Computed values

Task: estimate the GGA-PBEsol result for tetragonal LaYH4 [P4/nmm, #129] (SL with (m, n) = (2, 2)).
Answer: density of states within about 0.4 eV of the Fermi level 0.270 states/eV per atom, shear modulus (Hill average) 41.90 GPa, Young's modulus (Hill average) 106.0 GPa, Poisson's ratio (Hill average) 0.266, longitudinal speed of sound in a polycrystal 5.140 km/s and transverse speed of sound in a polycrystal 2.904 km/s

Q: What does GGA-PBEsol give for orthorhombic Cd2Zn3S3Se2 [Imm2, #44]?
A: The energy of formation is -0.68 eV/atom.

Q: What does r2SCAN0 give for hexagonal CsAgS [P63/mmc, #194]?
A: The calculated smallest direct gap is 2.443 eV.

Q: What does MACE-MPA-0 (machine-learned potential) give for tetragonal V5RhAl2 [P-4m2, #115]?
A: The elastic constant C44 is 47.86 GPa, the Poisson's ratio (Hill average) is 0.312, the longitudinal speed of sound in a polycrystal is 6.023 km/s, the transverse speed of sound in a polycrystal is 3.147 km/s and the elastic Debye temperature is 437.2 K.

Task: estimate the r²SCAN result for rhombohedral KNaSn2Cl6 [R3, #146].
Answer: volume 32.3 Å³/atom

Q: What does GGA-PBEsol give for orthorhombic In2Ga2P3Bi [Cmm2, #35]?
A: The energy of formation is -0.12 eV/atom.

Q: What does r²SCAN give for MnNi2Zn4 [R-3m]?
A: The density of states within about 0.2 eV of the Fermi level is 0.447 states/eV per atom, the spin polarisation near the Fermi level is -22.29 % and the largest spin moment on one atom is 3.876 μB.

Q: What does HSE give for Cu2In [Cmcm] (at 4 GPa)?
A: The lowest optical phonon at the zone centre (negative if imaginary) is 76.93 cm⁻¹.